Computed values

crystal; space group; case; theory; remark; result; measured
magnesium hydroxide fluoride (Mg(OH)F); #62; (1 0 1) face, outermost layer H, subsurface F, from the bulk band edges; DFT-HSE06; -; electron affinity 0.91 eV; -
arsenious oxide (As₂O₃); #5; -; r²SCAN+rVV10; -; "E_exf 14.2 meV/Å²; energy per atom required to isolate a layer from the bulk 53 meV per atom; monolayer IP 6.28 eV; electron affinity (EA) of a single layer 1.79 eV"; -
lead monosulfide (PbS); #62; -; r²SCAN+rVV10; -; calculated smallest direct gap including spin–orbit coupling (SOC) 1.04 eV; PbS (rocksalt, Fm-3m): smallest direct gap 0.41 eV (300 K)
aragonite-type lanthanum orthoborate; -; (1 0 0) face, outermost layer BO₃, subsurface 2 La, from the bulk band edges; DFT-r2SCAN; -; valence band maximum below the vacuum level 6.26 eV; -
2H-moly disulfide; -; sulfur vacancy (V_S); DFT-HSE06; -; "(−1/0) acceptor level above the valence band 0.86 eV; (−1/0) acceptor level below the conduction band 0.60 eV"; -
Ag₂InGaTe₄; #82; (1 1 0) face, outermost layer Te, subsurface AgIn, from the bulk band edges; r²SCAN+rVV10; -; valence band maximum below the vacuum level 5.17 eV; -
2H-germanium; -; substitutional boron (B_Ge); DFT-HSE06; -; "(−1/0) acceptor level above the valence band 0.02 eV; (−1/0) acceptor level below the conduction band 0.37 eV"; "Ge (Fd-3m): defect level above the valence band 10.47 meV (for B, acceptor, ground state); Ge (phase not stated): defect level above the valence band 0.0104 eV (for B, 50 to 300 K, acceptor, electrical measurements)"
BiSiTe3; P-31m; neutral Te vacancy, Te-rich; r²SCAN+rVV10; -; "unrelaxed defect formation energy 2.30 eV; variation of the total magnetic moment 0.0 μ_B"; -
rhombohedral aluminium trifluoride; -; oxygen on the fluorine site (O_F); r²SCAN with HSE06 band edges; -; FWHM at 300 K of the luminescence from electron capture by a centre of charge 0 0.92 eV; -
ZnTi(BO₃)₂; #14; hydrogen at an interstitial site (Hᵢ); DFT-HSE06; further charges may be stable; "(0/+1) donor level above the valence band 3.28 eV; (0/+1) donor level below the conduction band 1.11 eV"; -
monoclinic hafnium(IV) oxide; #14; sulfur on the oxygen site complexed with tungsten on the hafnium site (S_O–W_Hf); DFT-HSE06; "some electrons of S_O–W_Hf(-4) may be the host's own; some electrons of W_Hf(-3) may be the host's own; a level of S_O–W_Hf may be missing"; pair binding energy ((S_O-W_Hf)′′′′ formed from S_O′ + W_Hf′′′, positive = bound) 1.47 eV; -
tellurium(IV) oxide (TeO₂); #43; chlorine on the oxygen site (Cl_O), defect formation energy minimized over growth conditions; r²SCAN with HSE06 band edges; -; midgap formation energy 1.50 eV; -